Q: What does r2SCAN give for an O atom (bonded to 1 In and 2 Zn; 3.99 Å from the defect) at interstitial H (charge +1; as a hydroxyl; nearest metals Ga at 2.4 Å, Zn at 2.7 Å, Zn at 2.9 Å, Zn at 2.9 Å and Ga at 3.1 Å) in low-density amorphous structure of InGaZnO$_4$ at 5.24 grams per cubic centimetre (remark: such values missed their lab check; a learned potential made the glass; the sign means little, as η is near 1)?
A: The quadrupole coupling C_Q of ¹⁷O is 5.05 MHz and the field-gradient asymmetry η is 0.90.